Within DFT (PBEsol), 2H-cadmium(II) iodide (remark: doubtful: it includes the strain energy of another functional's geometry) is found to have an energy difference ΔE with respect to the R$\bar{3}$m phase of 0.19 meV per atom.
Within DFT (PBEsol), lithium gallium oxide (P4/mmm) is found to have an energy difference ΔE with respect to the R$\bar{3}$m phase of 175.4 meV per atom.
hafnium zirconate (Cmmm) was studied in MACE-MPA-0 (machine-learned potential), where its energy difference ΔE with respect to the R$\bar{3}$m phase equals -39.89 meV per atom.
Within DFT-LDA, PdNi (Pm$\bar{3}$m) (remark: doubtful: it includes the strain energy of another functional's geometry) is found to have an energy difference ΔE with respect to the R$\bar{3}$m phase of 22.29 meV per atom.
MgO2 (Fm-3m) was studied in PET-OMat-S (machine-learned potential), where its energy difference ΔE with respect to the R$\bar{3}$m phase equals 500.6 meV per atom.
Within r2SCAN+rVV10, 4H-carborundum (P6$_3$mc) (remark: doubtful: it includes the strain energy of another functional's geometry) is found to have an energy difference ΔE with respect to the R$\bar{3}$m phase of -726.2 meV per atom.
Ni3Fe (Fm-3m) was studied in EAM (force field), where its energy difference ΔE with respect to the R$\bar{3}$m phase equals 64.68 meV per atom.
Within rev-vdW-DF2, rhombohedral graphite (C) (R-3m) (started as C2/m) is found to have an energy difference ΔE with respect to the R$\bar{3}$m phase of 0.00 meV per atom.
elemental silver (Fm$\bar{3}$m) was studied in GFN1-xTB (tight binding), where its energy difference ΔE with respect to the R$\bar{3}$m phase equals -2.72 meV per atom.
Within DFT-LDA, SiSn (P63mc) (remark: doubtful: it includes the strain energy of another functional's geometry) is found to have an energy difference ΔE with respect to the R$\bar{3}$m phase of -46.21 meV per atom.
elemental bismuth (Im$\bar{3}$m) was studied in PET-OMat-S (machine-learned potential), where its energy difference ΔE with respect to the R$\bar{3}$m phase equals 229.5 meV per atom.
Within MACE-MPA-0 (machine-learned potential), lithium nickelate (I4$_1$/amd) is found to have an energy difference ΔE with respect to the R$\bar{3}$m phase of 16.78 meV per atom.
1T-iron(II) chloride (initialized in the C2/m phase) was studied in PET-OMat-S (machine-learned potential) (remark: doubtful: it includes the strain energy of another functional's geometry), where its energy difference ΔE with respect to the R$\bar{3}$m phase equals 0.86 meV per atom.
Within revPBE, 6H-GeC (P63mc) (started as P63mc (form 2)) (remark: doubtful: it includes the strain energy of another functional's geometry) is found to have an energy difference ΔE with respect to the R$\bar{3}$m phase of -75.32 meV per atom.
Within DFT (PBE), ScAlN2 (I41/amd) is found to have an energy difference ΔE with respect to the R$\bar{3}$m phase of 41.66 meV per atom.
Within MACE-MPA-0 (machine-learned potential), chromium disulfide (I$\bar{4}$2d) (remark: doubtful: it includes the strain energy of another functional's geometry) is found to have an energy difference ΔE with respect to the R$\bar{3}$m phase of 142.3 meV per atom.